1. non-crystalline As2Se3, reaction Se-Se + H2O → Se-OH + H-Se of one molecule with one Se-Se bond, at one 2.46 Å bond picked for a low transition state, with the attacked Se bonded to 1 As and 1 Se, and the leaving Se to 1 As and 1 Se at an angle of 80° to the bond, at the transition state: r²SCAN+rVV10 (remark: a learned potential made the glass) Bader charge of the attacked Se 0.12 e, Bader charge of the leaving Se -0.25 e, Bader charge of the molecule's O -1.10 e, Bader charge of the transferred H 0.17 e
2. non-crystalline GeSe2, reaction Se-Se + H2 → Se-H + H-Se of one molecule with one Se-Se bond, at one 2.41 Å bond picked for a low transition state, with the attacked Se bonded to 1 Ge and 1 Se, and the leaving Se to 1 Se and 1 Ge at an angle of 96° to the bond, at the transition state: r²SCAN+rVV10 (remark: a learned potential made the glass) Bader charge of the attacked Se -0.46 e, Bader charge of the leaving Se -0.29 e, Bader charge of the molecule's attacking H 0.08 e, Bader charge of the transferred H -0.09 e